First-principles data

harmonic transition-state theory on rev-vdW-DF2 run on dissociation of adsorbed CH₃CHCHCH₂ into adsorbed CH₂CHCHCH₂ and H on Ru(101̄5) (remark: this method missed its lab check on barriers) finished: log10(k1/s⁻¹), forward step, T = 200 °C = 12.9, log10(k1/s⁻¹), forward step, T = 300 °C = 12.9, log10(k1/s⁻¹), forward step, T = 400 °C = 12.8, log10 kb (s⁻¹ per site, unit coverages) at 300 °C = 7.1
harmonic transition-state theory on r2SCAN+rVV10//rev-vdW-DF2 run on surface reaction SiH₃Cl(a) → SiH₂Cl(a) + H(a) on the Si termination of hexagonal MoSi₂(101̄1) (remark: the same calculation in rev-vdW-DF2 missed its lab check on barriers; the saddle is mainly another motion than the bond's breaking; further bonds break past the saddle) finished: log10(k1/s⁻¹), forward step, T = 200 °C = 9.6, log10(k1/s⁻¹), forward step, T = 300 °C = 10.0, log10(k1/s⁻¹), forward step, T = 400 °C = 10.3, reactive sticking coefficient at 300 °C (log10) = -2.2
LAK on r2SCAN geometries run on ZnO (P63mc) with Ga on 1.39% of the Zn sites (5.9×10²⁰ cm⁻³), periodic array of neutral dopants, at the undoped r2SCAN lattice, no spin-orbit coupling (remark: not checked against measurements) finished: electron Fermi energy (EF − Ec) with the donors replaced by host atoms and their electrons compensated by jellium = 0.836 eV
PBEsol on r2SCAN+rVV10 geometries run on m-Hf₀.₅Zr₀.₅O₂ (001) slab in vacuum (P21/c, 6 cation layers), alternating Hf/Zr layers, coverage of 1 H₂O per 27 Å² surface cell on each side (remark: the same calculation in r2SCAN+rVV10 missed its lab check) finished: surface energy σ (mean of both faces, relative to the crystal and free H2O at 0 K) = 0.40 J/m², average adsorption energy E_ads per H₂O molecule, referenced to the clean slab (negative if favourable) = -2.026 eV